C2 Nb1 Ti1 in P4/nmm, periodic 2/2 multilayer | DFT-PBEsol | density: 6.511 g/cm³ | mean distance to the nearest neighbour: 2.141 Å | lattice constant a: 3.101 Å | lattice constant c: 8.742 Å | mean distance from Ti to its 6 nearest neighbours: 2.180 Å | mean distance from Nb to its 6 nearest neighbours: 2.201 Å